| formula | symmetry | system | method | ionization potential [eV] |
|---|---|---|---|---|
| Sb₂SSeTe | No. 12 | two-dimensional crystal, 1 layer thick | TM | 5.08 |
| (10-10)-oriented ScAg<sub>2</sub>InO<sub>4</sub> surface | P-3m1, no. 164 | 11.2 Å thick | DFT-r2SCAN | 5.56 |
| CaSn2Se3 | C2/m | (010) surface, 19.0 Å film | DFT-r2SCAN | 5.00 |
| Li₂PdI₆ | - | K_Li in a sheet, site fraction 1/8 | HISS | 7.05 |
| (100)-oriented Cs<sub>2</sub>MgI<sub>4</sub> surface | I4/mmm, no. 139 | 14.5 Å thick | DFT-r2SCAN | 5.38 |
| Sb<sub>2</sub>SeTe<sub>2</sub> | P-1, no. 2 | free-standing 2D crystal, 1-layer | r2SCAN+D3(BJ) | 5.20 |
| (11-20)-oriented LaAlWO<sub>6</sub> surface | P312, no. 149 | 10.1 Å thick | DFT-HSE06 | 8.03 |
| (001)-oriented ScSbO<sub>4</sub> surface | P2<sub>1</sub>/c, no. 14 | 5.3 Å thick | SCAN+rVV10 | 7.21 |